Formula & Space group & Case & Theory & Remark & Result \\
\hline
amorphous AlN with one added Ti atom & - & mean over cells' lowest sites & HSE06 on r2SCAN geometries & not checked against measurements; a learned potential made the glass; an electronic state is unsure & double donor level (+1/+2) above E$_v$ 1.68 eV; donor level (0/+1) above E$_v$ 2.74 eV \\
orthorhombic Si$_2$CN$_4$ & #41 & Na$_{Si}$ center & hybrid DFT (HSE06) & the host's gap may be too narrow & transition level (0/+3) above E$_v$ 1.17 eV; transition level (0/+3) below E$_c$ 4.61 eV; acceptor level (−1/0) above E$_v$ 1.68 eV; acceptor level (−1/0) below E$_c$ 4.10 eV; transition level (−3/−1) above E$_v$ 2.58 eV; transition level (−3/−1) below E$_c$ 3.20 eV \\
rhombohedral Pb$_2$ZrTiO$_6$ & #160 & Fe$_{Zr}$ center & DD-RSH-CAM & less sure for a partly filled d or f shell; this method missed its lab check & transition level (−1/+2) above E$_v$ 0.49 eV; transition level (−1/+2) below E$_c$ 3.93 eV; double acceptor level (−2/−1) above E$_v$ 3.01 eV; double acceptor level (−2/−1) below E$_c$ 1.41 eV \\
tetragonal PbTiO3 & P4mm & interstitial Au & hybrid DFT (HSE06) & a lower state may be missing; spin-orbit coupling matters here, and is left out; less sure for a partly filled d or f shell; the host's gap is unsure; this method missed its lab check & transition level (+1/+3) above E$_v$ 1.39 eV; transition level (+1/+3) below E$_c$ 1.72 eV \\
cubic CaF$_2$ & #225 & Pb$_{Ca}$ center & r2SCAN with HSE06 band edges & spin-orbit coupling matters here, and is left out; the host's gap may be too narrow & transition level (−2/0) above E$_v$ 8.41 eV; transition level (−2/0) below E$_c$ 1.04 eV \\
zinc-blende BP & F-43m & Ag on B's site & hybrid DFT (HSE06) & less sure for a partly filled d or f shell & donor level (0/+1) above E$_v$ 0.53 eV; donor level (0/+1) below E$_c$ 1.43 eV; acceptor level (−1/0) above E$_v$ 1.06 eV; acceptor level (−1/0) below E$_c$ 0.90 eV \\
cristobalite-like GeSe2 & I-42d & interstitial P & r2SCAN+rVV10 with HSE06 band edges & a lower state may be missing; the guest may have taken a host atom's site; a charge may not be stable; an unsure finite-size correction & transition level (+1/+3) above E$_v$ 0.10 eV; transition level (+1/+3) below E$_c$ 2.28 eV \\
rhombohedral LaAlO$_3$ & #167 & N$_{O}$–V$_{Al}$ center, in its lowest form at each charge & hybrid DFT (HSE06) & the pair may not be bound; not checked against measurements & transition level (−3/+1) above E$_v$ 2.58 eV \\
amorphous La$_2$Si$_2$O$_7$ with one added Ag atom & - & mean over cells' lowest sites & DD-PBE0 on r2SCAN geometries & not checked against measurements; a learned potential made the glass & double donor level (+1/+2) above E$_v$ 1.68 eV; transition level (−1/+1) above E$_v$ 4.94 eV \\
rutile SnO$_2$ & #136 & Co$_{Sn}$ center, net spin 3 μB at charge 0 and 4 μB at charge -1, in a metastable form at charge 0 & DD-r2SCAN & - & acceptor level (−1/0) above E$_v$ 1.00 eV; acceptor level (−1/0) below E$_c$ 2.99 eV \\
diamond (C) & - & Na$_{C}$ center, net spin 0 μB at charge +1 and 1 μB at charge 0, in a metastable form at charge 0 & hybrid DFT (HSE06) & the spin is unsure; may be a broken-symmetry spin state & donor level (0/+1) above E$_v$ 1.68 eV; donor level (0/+1) below E$_c$ 3.62 eV \\
α-Al$_2$O$_3$ & - & Re$_{Al}$ center, net spin 1 μB at charge -1 and 0 μB at charge -2 & DFT (r2SCAN) & this method missed its lab check & double acceptor level (−2/−1) above E$_v$ 6.33 eV; double acceptor level (−2/−1) below E$_c$ 0.82 eV \\